We ran RPBE on rescaled r2SCAN geometries on an extra C atom in amorphous TaC (mean over cells, without zero-point energy) (remark: not checked against measurements; a cell of the glass isn't fully settled; the settled glass's own saddles weren't calculated, which makes the barrier unsure; the chain of hops may not join up in DFT; exchange with the host's own atoms wasn't searched, and may be easier; for H in metallic glasses such barriers are mostly above the measured ones; a learned potential made the glass) and found that its E_a,perm per atom (diamond reference) is 2.66 eV.